DFT results

At the r2SCANh+SOC level, Ag2 Hg1 Se2 Si1 Te2 [Pc] shows an excess enthalpy over a mechanical mixture of Pmn21 Ag2HgSiTe4 and Pmn21 Ag2HgSiSe4 of 5.690 meV atom⁻¹.